DFT results

With DFT (LDA), we obtain for Al3CuIrNiY3 in P-62c (remark: doubtful: it includes the strain energy of another functional's geometry) a configurational energy (P-6 ordering taken as zero) of 3.899 meV atom⁻¹.
With DFT (LDA), we obtain for AgAl3NiPtZr3 in P-62m (remark: doubtful: it includes the strain energy of another functional's geometry) a configurational energy (P-6 ordering taken as zero) of -1.271 meV atom⁻¹.
With r2SCAN+rVV10, we obtain for Al3CoIrNiZr3 in P-62c (remark: doubtful: it includes the strain energy of another functional's geometry) a configurational energy (P-6 ordering taken as zero) of 5.186 meV atom⁻¹.
With optB86b-vdW, we obtain for RuSeTeTi6 in P-62c (remark: doubtful: it includes the strain energy of another functional's geometry) a configurational energy (P-6 ordering taken as zero) of 18.79 meV atom⁻¹.
With DFT (LDA), we obtain for CuSc6SeTe in P-62c (remark: doubtful: it includes the strain energy of another functional's geometry) a configurational energy (P-6 ordering taken as zero) of 6.891 meV atom⁻¹.
Calculations on Al3NiPdPtZr3 in P-62c with TPSS (remark: doubtful: it includes the strain energy of another functional's geometry) yield a configurational energy (P-6 ordering taken as zero) of -1.689 meV atom⁻¹.